Simulation summary

We ran DFT-r2SCAN on a Ga atom (bonded to 4 O; 3.70 Å from the defect) at interstitial H (charge -1; as H on metal; nearest metals Zn at 1.6 Å, Zn at 1.7 Å, Ga at 3.2 Å, Ga at 3.2 Å and Ga at 3.5 Å) in Ga-Zn-O in the amorphous phase (Ga:Zn at. ratio 1:1) (remark: not checked against measurements; a learned potential made the glass; usually not the lowest form at this charge; includes a lasting rearrangement of the glass; without the cell's charged background, about 0.2 eV higher per unit of positive charge; with the core hole its sign may differ) and found that its initial-state Ga 1s binding energy relative to the average for gallium in the defect-free film is 0.00 eV and its Ga 1s binding energy shift in the initial-state approximation, relative to the same atom without the defect is -0.07 eV.
When the etch step (*N)SiF3 + PF3(g) → *N(PF2) + SiF4(g) (PF3 breaking the last Si-N back bond; once the site has reacted with 2 HF) on (0001)-oriented β-Si3N4 covered by NH2 and NH species at respective areal densities of 6.0 and 6.0 per nm² (supercell cross-section 1.50 nm²) is calculated with HSE06-D3(BJ)//r2SCAN+rVV10, the calculated electronic band gap of the thin slab prior to the step, with surface states included is 4.48 eV, the slab valence band maximum (VBM) including surface states, relative to vacuum, before reaction is -5.32 eV, the vacuum-referenced lowest unoccupied eigenvalue of the slab prior to the step is -0.84 eV, the calculated electronic gap of the thin product slab (surface states included, no gas-phase products present) is 4.44 eV, the top of the slab's occupied states relative to vacuum at the end of the step, with any evolved gas removed is -5.23 eV and the E_LUMO of the reacted slab (E_vac = 0, any gas product removed) is -0.78 eV.
When C_Al–Y_Al in α-Al2O3 [R-3c] (charge 0, spin 1/2, about C1 symmetry, nucleus: O with 4 Al at 1.85 to 1.98 Å, 2.5 Å from the atom with the most spin) is calculated with DFT-HSE06, the ¹⁷O hyperfine coupling (Axx + Ayy + Azz)/3 is -11.6 MHz, the A_dip(¹⁷O) (A∥ = A_iso + 2A_dip) is -4.01 MHz, the e²qQ/h for ¹⁷O is 2.55 MHz, the nuclear quadrupole coupling asymmetry η is 0.57, the net unpaired spin inside the atomic Voronoi polyhedron is 0.025 electrons and the s contribution to the site's PAW-sphere spin magnetisation is 0.001 electrons.
We ran harmonic transition-state theory on rev-vdW-DF2 on the fragmentation of adsorbed Al(CH3)Cl into AlCl and CH3 adspecies on Al-terminated Ni2Al3(10-11) (remark: this method missed its lab check on barriers; the barrier may be too low, as DFT didn't follow the whole path) and found that its log10 k_fwd (s⁻¹) at 200 °C is 8.0, its log10 k_fwd (s⁻¹) at 300 °C is 8.7, its log10 k_fwd (s⁻¹) at 400 °C is 9.3 and its log10 of the backward rate constant in site⁻¹ s⁻¹ at 300 °C and unit coverages is 5.5.